DFT results

monoclinic BaFSe [C2/m], (11-3)-oriented surface; r2SCAN (remark: perhaps lowered by a distortion); surface energy γ 0.24 J m⁻²
WH2 [P63mc]; r2SCAN; bulk modulus B 238 GPa
MgHfO2 [P63/mmc]; PBEsol; mass density 9.29 g/cm3; energy relative to competing phases 165 meV per atom
trigonal AsCu2PS2 [P31]; r2SCAN; mass density 4.53 g/cm3; energy relative to competing phases 37 meV per atom; E_coh 3.56 eV per atom
cubic Re2TiW [Fm-3m]; r2SCAN; net spin moment 0.00 μ_B/atom
monoclinic N3O10RbTi [P21]; r2SCAN+rVV10; bulk modulus B 21 GPa
monoclinic NbS4Te [P21/c]; r2SCAN; width of the transparency window above the lowest plasmon 0.00 eV; spectral bandwidth of optical hyperbolicity 1.79 eV; CIELAB chroma C*_ab 15; lightness in CIE L*a*b* colour space 59; a* (redness/greenness) 13; b* value 8
trigonal Ca6Li2O11Sc4 [P-3m1]; r2SCAN; plasma energy (minimum over polarisation directions) 0.65 eV; median-to-maximum ratio of the plasma frequencies along the three principal axes 1; flat-surface solar absorptance 68 %; visible light transmission (VLT) at 200 nm film thickness 12 %; plasmonic figure of merit −ε′/ε″ at 555 nm 0.00; 555 nm reflectivity 6 %
BeGeSe3 [Cc], bands: hse06, direction: fastest, kelvin: 300, field: 100, length: 50; ensemble Monte Carlo (on r2SCAN's valleys corrected by HSE06) (remark: with couplings borrowed from higher states); electron v_d,max 1.29 10⁷ cm/s; field strength at which the electron drift velocity rises to 90% of its maximum 47 kV/cm; drop in electron drift velocity from its peak to its value at twice the peak field 14 %; drift velocity of electrons in an electric field of 100 kV/cm 1.25 10⁷ cm/s; average carrier energy for electrons under a 100 kV/cm applied field 0.262 eV; transient electron drift velocity averaged over the initial 50 nm at 100 kV/cm 1.63 10⁷ cm/s
tetragonal Al3CsGeSb2 [P42/mmc], temperature: 300; Boltzmann equation in r2SCAN; κ_l,avg at T = 300 K (r²SCAN) 1.65 W m⁻¹ K⁻¹; lowest directional κ_L at 300 K (r2SCAN, phonon BTE) 1.55 W m⁻¹ K⁻¹; max-to-min anisotropy ratio of the phonon thermal conductivity at 300 K from r²SCAN BTE calculations 1.18; mean fractional phonon linewidth at T = 300 K from r²SCAN Boltzmann transport calculations 1.81 %; fraction of the phonon thermal conductivity carried by interband tunneling at 300 K (r2SCAN BTE) 6.81 %
tetragonal AsKTi [P4/nmm]; r2SCAN+rVV10 (remark: the magnetic order is undecided); max. atomic moment 1.34 Bohr magnetons; magnetisation μ_0M 0.30 T; magnitude of the spin polarization at the Fermi level 22 %; energy of the lowest non-ferromagnetic order relative to the ferromagnetic state 0.0 meV per magnetic atom
monoclinic CaCu5K5O6 [C2/m]; r2SCAN+U; net spin moment 0.00 μ_B/atom
Sc2Os3Ge [R-3m], (0001) surface; r2SCAN; surface energy γ 1.53 J m⁻²
orthorhombic SSeTl2 [Fmmm], temperature: 300; Boltzmann equation in r2SCAN+rVV10; mean fractional phonon linewidth at T = 300 K from r²SCAN Boltzmann transport calculations 12.34 %
CsIO3 [Pmn21]; r2SCAN; ΔE_f -1.02 eV per atom [measured: CsIO3 (cubic, Pm-3m): formation enthalpy = -547 kJ/mol]
cubic Li3S4V [P-43m]; r2SCAN+rVV10; net spin moment 0.00 μ_B/atom
monoclinic Na2NiO4Pb [C2/c]; r2SCAN+U; net spin moment 0.00 μ_B/atom
Ag3TeSe2 [Imm2]; PBEsol; ΔE_f 0.05 eV per atom
TiCuAl4 [I4/mmm], (116) surface; PBEsol; workfunction 4.49 eV
GaGeSi3As [P212121], (111) surface; r2SCAN (remark: may be polar); surface energy γ 1.13 J m⁻²
hexagonal MoS2 [P63/mmc]; full matrix elements in PBEsol, on HSE06's bands; hole mobility μ_h (full matrix elements) 450 cm2/V·s
K5Li2Sr2Te3 [P-3m1]; r2SCAN+rVV10; bulk modulus B 9 GPa
LiZrSe2 [P-3m1]; r2SCAN; modulus of rigidity (G) 38 GPa; Young's modulus 94 GPa
hexagonal AlB8HfMg2 [P6/mmm]; r2SCAN; net spin moment 0.00 μ_B/atom
AlHf6N4 [P63/mmc], (10-17) surface; r2SCAN; surface energy γ 2.12 J m⁻²
monoclinic Cu2NiO4Ti [P2/m], gap: HSE06, wavelength: 589, thickness: 500; r2SCAN+U with independent particles and HSE06's gap, at long wavelengths; static refractive index in the independent-particle approximation 2.52; zero-frequency birefringence at the independent-particle level 0.165
CaTiO3 [R-3], temperature: 300; Boltzmann equation in PET-MAD, on a structure that the potential relaxed and DFT didn't; mean lattice thermal conductivity κ_L at 300 K (BTE, machine learning potential) 7.83 W m⁻¹ K⁻¹; κ_L along the highest-κ_L direction (BTE, MLIP, 300 K) 8.24 W m⁻¹ K⁻¹; lattice contribution to the thermal conductivity at 300 K, minimized over direction (Boltzmann equation, ML interatomic potential) 7.00 W m⁻¹ K⁻¹; lattice thermal conductivity anisotropy ratio κ_max/κ_min at 300 K (BTE, machine-learned potential) 1.18; mean lattice contribution to the thermal conductivity at 300 K with all elements monoisotopic (Boltzmann equation, machine-learnt potential) 7.86 W m⁻¹ K⁻¹; average phonon linewidth as a percentage of frequency at 300 K from a BTE calculation with a machine learning potential (MLP) 2.84 % [measured: CaTiO3 (Pnma): thermal conductivity = 0.0439 W/(cm K) (335.2 K)]
orthorhombic AgB2CuSe4 [P2221]; strained cells' stresses (r2SCAN); longitudinal modulus C_L as entered in AMSET 135 GPa
D03 TaW3, (331)-oriented surface; r2SCAN; surface energy γ 3.66 J m⁻²
orthorhombic CdO3Zn2 [Imm2], permittivity: HSE06; an optimally tuned hybrid (PBE-based, from HSE06's permittivity, with a spin-orbit correction); calculated E_g^dir − E_g (optimally tuned hybrid) 0.00 eV
trigonal H6IrY [P3221]; r2SCAN; ΔE_f -0.53 eV per atom
monoclinic B3LaO6 [C2/c]; r2SCAN; calculated minimum direct energy gap 5.46 eV